{"compound": "Mg4RhPtSi2", "space_group": "P-6m2", "method": "PBEsol + spin-orbit coupling", "highest phonon energy ħω_max [meV]": 51}
{"compound": "spinel trizirconium tetranitride", "system": "holes", "method": "r²SCAN + spin-orbit coupling", "remark": "The undoped crystal's own electrons and holes change the coefficient by 10 μV/K or more up to 10¹⁸ per cm³ at 900 K, and the second set's often at heavier doping and lower temperature too. Those values hang on the gap, and on giving electrons and holes the same relaxation time. r2SCAN usually makes a gap too narrow. HSE06 gives these bands a gap of 1.59 eV", "Seebeck coefficient at 900 K and a carrier concentration of 1e+18 cm⁻³ [μV/K]": 395, "Seebeck coefficient at 900 K and a carrier concentration of 1e+19 cm⁻³ [μV/K]": 570, "Seebeck coefficient at 900 K and a carrier concentration of 1e+20 cm⁻³ [μV/K]": 380, "Seebeck coefficient at 900 K and a carrier concentration of 1e+21 cm⁻³ [μV/K]": 192}
{"compound": "CeZrF7", "space_group": "P21", "method": "r²SCAN+U and HSE06", "remark": "signs depend on the cell's orientation", "e14 [C/m²]": -0.02, "e16 [C/m²]": 0.14, "e21 [C/m²]": 0.09, "e22 [C/m²]": 0.23, "e23 [C/m²]": 0.08, "e25 [C/m²]": 0.01}
{"compound": "barium diazide", "space_group": "P21/m", "method": "r²SCAN", "Ba-projected mean phonon frequency [cm⁻¹]": 91, "N-projected mean phonon frequency [cm⁻¹]": 626}
{"compound": "BaMg2O3", "space_group": "Immm", "method": "HSE", "high-frequency relative permittivity": 3.42, "index of refraction (n)": 1.85, "birefringence": 0.029, "sub-bandgap reflectance": 0.089, "electronic polarisability [Å³ per formula unit]": 8.46}
{"compound": "rammelsbergite (nickel diarsenide)", "method": "r²SCAN", "Ni-projected mean phonon frequency [cm⁻¹]": 228, "As-projected mean phonon frequency [cm⁻¹]": 183}
{"compound": "mullite-type Al5O6(BO3)", "system": "holes", "method": "HSE06 + spin-orbit coupling", "remark": "The holes are so heavy that they may hop rather than move in bands, which the calculation assumes", "Seebeck coefficient at 600 K and a carrier concentration of 1e+18 cm⁻³ [μV/K]": 802, "Seebeck coefficient at 600 K and a carrier concentration of 1e+19 cm⁻³ [μV/K]": 604, "Seebeck coefficient at 600 K and a carrier concentration of 1e+20 cm⁻³ [μV/K]": 405, "Seebeck coefficient at 600 K and a carrier concentration of 1e+21 cm⁻³ [μV/K]": 202}
{"compound": "Be2Si2As3P", "space_group": "C2", "system": "holes", "method": "HSE06 + spin-orbit coupling", "peak τ-scaled power factor σS²/τ at 300 K [×10¹⁰ W/(m K² s)]": 10, "peak τ-scaled power factor σS²/τ at 600 K [×10¹⁰ W/(m K² s)]": 35, "peak τ-scaled power factor σS²/τ at 900 K [×10¹⁰ W/(m K² s)]": 68}
{"compound": "CuAuSn", "space_group": "I4/mmm", "method": "PBEsol + spin-orbit coupling", "electron-phonon interaction constant λel-ph": 0.45, "proportion of the total e-ph coupling strength λ carried by the three lowest-lying branches [%]": 40, "superconducting transition temperature [K]": 0.32, "anisotropic superconducting transition temperature [K]": 0.36, "McMillan superconducting critical temperature [K]": 0.38, "Allen–Dynes Tc [K]": 0.39}
{"compound": "Sr2NbN3", "space_group": "C2/c", "system": "at T = 600 K", "method": "r²SCAN", "upper cut-off frequency enclosing 50% of the integrated spectral thermal conductivity κ(ω) [cm⁻¹]": 51, "upper cut-off frequency enclosing 90% of the integrated spectral thermal conductivity κ(ω) [cm⁻¹]": 293}
{"compound": "chromium monouranate", "space_group": "Pbcn", "method": "r²SCAN+U", "√⟨u_a²⟩ of Cr at 298 K [angstrom]": 0.063, "root-mean-square displacement of chromium atoms along b at 298 K [angstrom]": 0.058, "u_rms,∥c(Cr, 298 K) [angstrom]": 0.057, "√⟨u_a²⟩ of U at 298 K [angstrom]": 0.052, "root-mean-square displacement of uranium atoms along b at 298 K [angstrom]": 0.055, "u_rms,∥c(U, 298 K) [angstrom]": 0.057}
{"compound": "Zn2MnPd2O8", "space_group": "C2/m", "system": "at 600 K", "method": "r²SCAN", "median MFP of heat-carrying phonons [nm]": 38, "median group velocity vg of the heat carriers [km/s]": 3.6, "median heat-carrier lifetime [ps]": 8.6}
{"compound": "TaNbO2N2", "space_group": "C2/m", "method": "r²SCAN", "Ta-projected mean phonon frequency [cm⁻¹]": 171, "Nb-projected mean phonon frequency [cm⁻¹]": 245, "O-projected mean phonon frequency [cm⁻¹]": 408, "N-projected mean phonon frequency [cm⁻¹]": 536}
{"compound": "LiGe2N3", "space_group": "Cmc21", "system": "holes", "method": "HSE06 + spin-orbit coupling", "Seebeck coefficient at 900 K and a carrier concentration of 1e+18 cm⁻³ [μV/K]": 857, "Seebeck coefficient at 900 K and a carrier concentration of 1e+19 cm⁻³ [μV/K]": 659, "Seebeck coefficient at 900 K and a carrier concentration of 1e+20 cm⁻³ [μV/K]": 461, "Seebeck coefficient at 900 K and a carrier concentration of 1e+21 cm⁻³ [μV/K]": 266}
{"compound": "Ca4SnS5", "space_group": "I4", "system": "at T = 600 K", "method": "r²SCAN", "upper cut-off frequency enclosing 50% of the integrated spectral thermal conductivity κ(ω) [cm⁻¹]": 61, "upper cut-off frequency enclosing 90% of the integrated spectral thermal conductivity κ(ω) [cm⁻¹]": 205}
{"compound": "TiAs2", "space_group": "Pnnm", "method": "r²SCAN", "electrical resistivity along the a axis at 300 K [uOhm cm]": 190, "b-axis resistivity at 300 K [uOhm cm]": 55, "c-axis resistivity at 300 K [uOhm cm]": 85}
{"compound": "MnAlSi", "space_group": "I4mm", "method": "r²SCAN", "dν/dP of the highest-wavenumber mode [cm-1/GPa]": 3.5, "mode gamma of the highest-energy phonon": 1.30, "min. Grüneisen γ (modes ≥ 50 cm-1)": 1.3, "B0 [GPa]": 188}
{"compound": "YMgAlS4", "space_group": "Imma", "system": "at 300 K", "method": "r²SCAN", "lattice thermal conductivity along the a axis within a single 100 nm grain [W m⁻¹ K⁻¹]": 3.3, "lattice contribution to the thermal conductivity along b within one grain of size 100 nm [W m⁻¹ K⁻¹]": 4.0, "intragranular κ_lat along the c axis (grain size 100 nm) [W m⁻¹ K⁻¹]": 3.1}
{"compound": "Cu4CdZnSn2S8", "space_group": "P-42m", "system": "holes", "method": "HSE06 + spin-orbit coupling", "Seebeck coefficient at 600 K and a carrier concentration of 1e+18 cm⁻³ [μV/K]": 680, "Seebeck coefficient at 600 K and a carrier concentration of 1e+19 cm⁻³ [μV/K]": 481, "Seebeck coefficient at 600 K and a carrier concentration of 1e+20 cm⁻³ [μV/K]": 285, "Seebeck coefficient at 600 K and a carrier concentration of 1e+21 cm⁻³ [μV/K]": 109}
{"compound": "La3Y2Ga3O12", "space_group": "Ia-3d", "method": "r²SCAN", "vibrational free energy at 50 K [meV/atom]": 60, "vibrational free energy at 100 K [meV/atom]": 58, "vibrational free energy at 200 K [meV/atom]": 48, "vibrational free energy at 298 K [meV/atom]": 30, "vibrational free energy at 600 K [meV/atom]": -62, "vibrational free energy at 1000 K [meV/atom]": -240}
{"compound": "BaSrCaSeO6", "space_group": "F-43m", "method": "r²SCAN", "powder SHG coefficient [pm/V]": 0.45, "maximum second-order NLO coefficient d for co-polarized fundamental and SH waves [pm/V]": 0.62, "index of refraction (n)": 1.931, "Miller coefficient [pm/V]": 0.022}
{"compound": "barium orthothiosilicate", "space_group": "P21/m", "system": "at T = 600 K", "method": "r²SCAN+rVV10", "κL [W m⁻¹ K⁻¹]": 0.71, "isotopically pure lattice thermal conductivity [W m⁻¹ K⁻¹]": 0.71, "lattice thermal conductivity of a polycrystal with 100 nm grains [W m⁻¹ K⁻¹]": 0.61, "thermal diffusivity of the lattice [mm²/s]": 0.47, "heat capacity at constant volume (Cv) [MJ/(m³ K)]": 1.51, "heat-capacity-weighted anharmonic phonon linewidth as a percentage of frequency": 6.3}
{"compound": "Ca7H12Cl2", "space_group": "P-6", "method": "r²SCAN", "u_rms,∥c(Ca, 298 K) [angstrom]": 0.089, "u_rms of Ca perpendicular to c at 298 K [angstrom]": 0.091, "u_rms,∥c(H, 298 K) [angstrom]": 0.154, "u_rms of H perpendicular to c at 298 K [angstrom]": 0.153, "u_rms,∥c(Cl, 298 K) [angstrom]": 0.095, "u_rms of Cl perpendicular to c at 298 K [angstrom]": 0.101}
{"compound": "BaGd2Se4", "space_group": "Pnma", "system": "at T = 600 K", "method": "r²SCAN+rVV10", "cubic-to-harmonic force ratio in percent at classical thermal displacements": 26, "percent 4-phonon contribution to τ⁻¹ of heat-carrying phonons": 11, "coherences' conductivity κC as a percentage of total lattice thermal conductivity": 18}